DFT results

Crystal & Space group & Case & Theory & Remark & Ionization potential (IP) [eV] \\
\hline
AgIn$_{2}$SbTe$_{2}$ (110) surface & Cmc2$_{1}$, orthorhombic & 13.7 Å film & TM & - & 4.53 \\
MgHgS2 & - & (010) film, about 9 Å thick (on the ordered crystal's own axes), with Pb for the outermost Hg & PBEsol & - & 6.32 \\
NaGeP (11$\bar{2}$0) surface & P6$_{3}$mc, hexagonal & 3.6 Å film & LDA & - & 3.86 \\
PdSeO$_{3}$ & C2/m, monoclinic & freestanding sheet, 2 layers & optB88-vdW & - & 5.01 \\
Cd$_{2}$ZnSe$_{3}$ (110) surface & Cmc2$_{1}$, orthorhombic & 8.2 Å film & PBEsol+D3 & - & 5.86 \\
ordered Cd$_{0.5}$Zn$_{0.5}$O (100) surface & Pna2$_{1}$, orthorhombic & 5.9 Å film & HISS & - & 6.82 \\
InGeI$_{3}$ (110) surface & Cmcm, orthorhombic & 8.3 Å film & vdW-DF3-opt1 & - & 5.78 \\
Pb$_{4}$SnSe$_{5}$ (100) surface & C2/m, monoclinic & 12.4 Å film & PBEsol & - & 4.55 \\
Pd$_{2}$TeSe$_{2}$S (100) surface & P2$_{1}$, monoclinic & 6.1 Å film & rev-vdW-DF2 & - & 4.91 \\
TeSe$_{2}$ & C2/m, monoclinic & freestanding sheet, 1 layer & r2SCAN+rVV10 & - & 5.50 \\
CdSn$_{5}$Se$_{6}$ (010) surface & C2/m, monoclinic & 12.5 Å film & HSE06 & - & 4.88 \\
Tl2MnSnCl6 & R-3 & (10-10) surface, 8.6 Å film & HSE06 & not the ground state & 6.58 \\
CaThI$_{6}$ & C2/m, monoclinic & freestanding sheet, 3 layers & r2SCAN & - & 6.70 \\
Sr$_{2}$SbBr (11$\bar{2}$0) surface & R$\bar{3}$m, rhombohedral & 4.7 Å film & PBEsol & - & 3.86 \\
VSnS$_{4}$ & Pmn2$_{1}$, orthorhombic & freestanding sheet, 1 layer & HSE06+D3(BJ) & doubtful & 6.72 \\
CaGeO$_{3}$ (001) surface & C2/c, monoclinic & 10.7 Å film & LDA & - & 6.00 \\